Computed values

Calculations on La2Pt2SbP (P3m1) with r2SCAN+SOC yield an electronic DOS in a window of about ±0.4 eV centered on the Fermi energy of 0.369 states/eV per atom.